Calculated properties

Q: What does HSE give for a neutral calcium-on-scandium antisite defect (site 1 of 2) in Sc₄CaSe₅ (C2/m, no. 12) (30-atom supercell, referenced to the pure elements) (remark: doubtful: it includes the strain energy of another functional's geometry)?
A: The E_f is -0.48 eV.

Q: What does optB86b-vdW give for the neutral barium self-interstitial in AlZnBa₄ (P4/mmm, no. 123) (24-atom supercell, referenced to the pure elements) (remark: doubtful: it includes the strain energy of another functional's geometry)?
A: The E_f is 0.97 eV.

Q: What does HSE give for a neutral niobium-site vacancy (site 3 of 3) in lithium triniobate (P1, no. 1) (36-atom supercell, referenced to the pure elements) (remark: doubtful: it includes the strain energy of another functional's geometry)?
A: The E_f is 13.45 eV.

Q: What does MACE-MPA-0 (machine-learned potential) give for a neutral sulfur-on-rhenium antisite defect in ReMoS₂Te₂ (Imm2, no. 44) (24-atom supercell, referenced to the pure elements)?
A: The E_f is 2.49 eV.

Q: What does MACE-MPA-0 (machine-learned potential) give for a neutral Pt vacancy (next to 3 Ga, 4 Pt and 4 Y) in Y2Pt3PdGa2 (P3m1) (32-atom cell, from the pure elements)?
A: The E_f is 1.78 eV.

Task: estimate the GGA-PBEsol result for a neutral rubidium-site vacancy in ordered Cs₀.₅Rb₀.₅S (Imm2, no. 44) (32-atom supercell, referenced to the pure elements).
Answer: E_f 2.46 eV

Q: What does SevenNet-0 (machine-learned potential) give for a neutral molybdenum-site vacancy (next to 10 Mo and 4 Ta) in Mo₅Ta₂ (R3̄m, no. 166) (28-atom host supercell, Ta-rich regime)?
A: The E_f is 1.89 eV.

Q: What does GGA-PBEsol give for a neutral copper-site vacancy in B27 CuY (32-atom host supercell, Cu-rich regime)?
A: The E_f is 1.04 eV.